| formula | symmetry | theory | remark | result | experiment |
|---|---|---|---|---|---|
| monoclinic barium calcium tin telluride (Ba2CaSnTe4) | Cm, #8 | DFT-HSE06 | - | volume per atom 39.4 Å^3/atom | - |
| tetragonal Ge8Ir8K3NaZn4 | P4mm, #99 | DFT-r2SCAN | - | bulk modulus B0 35 GPa | - |
| monoclinic cobalt copper germanide (Co3CuGe4) | Pm, #6 | DFT-r2SCAN | the magnetic order is undecided | net spin moment 0.00 μ_B/atom | - |
| tetragonal copper tin tungsten sulfide (Cu6SnWS8) | P-4m2, #115 | the study of doping limits (r2SCAN, against HSE06's band edges) | - | n-type pinning energy below the CBM -0.07 eV; EF − EV at the p-type doping limit 0.16 eV | - |
| orthorhombic AsLa3N | Cmcm, #63 | DFT-r2SCAN | - | density 6.68 g cm⁻³; ΔE vs. competing phases 50 meV/atom; cohesion energy 5.20 eV/atom; N(EF) 0.49 per eV per atom | - |
| tetragonal strontium lanthanum beryllium nitride (SrLa2BeN3) | P4/mmm, #123 | DFT-PBEsol | - | modulus of rigidity (G) 52 GPa; modulus of elasticity in tension 133 GPa | - |
| cubic copper indium sulfide (CuIn5S8) | F-43m, #216 | DFT-r2SCAN | - | density 4.81 g cm⁻³; ΔE vs. competing phases -7 meV/atom; cohesion energy 3.56 eV/atom | Cu0.5In2.5S4 (alloy, spinel, Fd-3m): density 4.85 g/cm³ (X-ray density) |
| cubic hafnium molybdenum carbide (HfMo3C3) | Pm-3m, #221 | DFT-r2SCAN | - | modulus of rigidity (G) 199 GPa; modulus of elasticity in tension 487 GPa | - |